First-principles data

- GaCuSiSe4 (#82): r²SCAN minimum optical phonon frequency ω_min at the Γ point (imaginary modes negative) 73.88 cm^-1, κl,avg (300 K) 7.066 W m-1 K-1, in-plane (⊥ c) lattice thermal conductivity at 300 K 6.189 W m-1 K-1, κph ∥ c at 300 K 8.820 W m-1 K-1, isotropic average of the lattice thermal conductivity tensor at 300 K in the absence of isotopic disorder 7.196 W m-1 K-1
- SnIr3Ti3Li3Si2 (#44): AM05 mixing enthalpy with respect to F-43m LiTiIrSn and F-43m LiTiIrSi 12.67 meV atom⁻¹